We ran GGA-PBEsol on Cu substituting for Pd in MgHfPd2 [P63/mmc] (1 in 16) and found that its electronic density of states near the Fermi level (within about 0.4 eV) is 0.592 states/eV per atom. We ran r²SCAN on the point defect Y_La in ZnPdLa [No. 157] (1 in every 9 substituted) and found that its electronic density of states near the Fermi level (within about 0.4 eV) is 0.646 states/eV per atom.